DFT results

DFT-r2SCAN predicts that Gd₇Ti₅O₂₀ (No. 6) has a density of 6.37 g/cc, a formation energy with respect to competing phases of 39 meV/atom and an E_coh per atom of 6.96 eV per atom.
DFT-r2SCAN gives Eu₂HfN₃ (No. 164) a density of 10.05 g/cc, a formation energy with respect to competing phases of 26 meV/atom, an E_coh per atom of 5.72 eV per atom and a density of states at the Fermi energy of 0.74 per eV per atom.
DFT-r2SCAN predicts that Hf₃ZnC₂Bi (No. 160) has a density of 11.56 g/cc, an E_coh per atom of 6.09 eV per atom and a density of states at the Fermi energy of 0.361 per eV per atom.
DFT-r2SCAN predicts that CsBaTa2O6F (P4/mmm) has a density of 6.92 g/cc, a formation energy with respect to competing phases of -5 meV/atom and an E_coh per atom of 6.52 eV per atom.
r2SCAN+rVV10 predicts that Sb₃AsS₆ (No. 26) has a density of 4.38 g/cc, a formation energy with respect to competing phases of 20 meV/atom and an E_coh per atom of 3.25 eV per atom.
DFT-r2SCAN predicts that KGdI₄ (No. 2) has a density of 4.65 g/cc, a formation energy with respect to competing phases of 35 meV/atom and an E_coh per atom of 3.27 eV per atom.
r2SCAN+rVV10 gives ordered RuTe₀.₂₅Se₁.₇₅ (No. 4) a density of 8.27 g/cc, a formation energy with respect to competing phases of 21 meV/atom and an E_coh per atom of 4.53 eV per atom.
r2SCAN+U gives Co₂Mn₄O₁₁ (No. 2) a density of 5.50 g/cc and a formation energy with respect to competing phases of 43 meV/atom.
DFT-r2SCAN gives CoNi7Si16H (I4mm) (no spin) a density of 4.87 g/cc, an E_coh per atom of 4.87 eV per atom and a density of states at the Fermi energy of 0.297 per eV per atom.
vdW-DF3-opt2 gives BaPbI (No. 166) a density of 5.84 g/cc and a formation energy with respect to competing phases of 122 meV/atom.
r2SCAN+rVV10 predicts that Tl4BrCl3 (Im-3m) has a density of 7.39 g/cc, a formation energy with respect to competing phases of 6 meV/atom and an E_coh per atom of 3.00 eV per atom.
DFT-r2SCAN gives LiSrCaZnPN₄ (No. 4) a density of 3.98 g/cc, a formation energy with respect to competing phases of 85 meV/atom and an E_coh per atom of 4.16 eV per atom.